HSE06 gives S vacancy in Dy2OS2 (P21/c) (site 4e at 0.42 0.22 0.47) (remark: further charges may be stable; 4f levels left out) a charge-state transition level (+2/+1) referenced to the VBM of 2.16 eV, a charge-state transition level (+2/+1) under the CBM of 1.39 eV, a charge-state transition level (+1/0) referenced to the VBM of 2.75 eV and a charge-state transition level (+1/0) under the CBM of 0.79 eV.

DD-RSH-CAM gives Mg$_{Sc}$ in scandium tantalate (ScTaO$_{4}$) (Pnc2, #30) (remark: further charges may be stable) a charge-state transition level (+1/0) referenced to the VBM of 1.50 eV, a charge-state transition level (+1/0) under the CBM of 4.86 eV, a charge-state transition level (0/-1) referenced to the VBM of 1.89 eV and a charge-state transition level (0/-1) under the CBM of 4.47 eV.

r2SCAN+rVV10 with HSE06 band edges predicts that H$_{i}$ in AgCuInGaTe$_{4}$ (I$\bar{4}$, #82) has a charge-state transition level (+1/-1) referenced to the VBM of 0.57 eV and a charge-state transition level (+1/-1) under the CBM of 0.53 eV.

HSE06 gives F$_{O}$ in Na$_{2}$MgSi$_{5}$O$_{12}$ clinopyroxene (4g (0.19, 0.49, 0.9)) a charge-state transition level (+1/-1) referenced to the VBM of 5.74 eV and a charge-state transition level (+1/-1) under the CBM of 1.26 eV.